We ran DFT (PBEsol) on scandium copper indium oxide (ScCu2InO4) (C2/m, monoclinic) (under uniaxial strain of +1% in the [001] direction) and found that its strain energy per atom is 0.474 meV/atom and its stress along the uniaxial loading direction (positive for tension) is 1.336 GPa.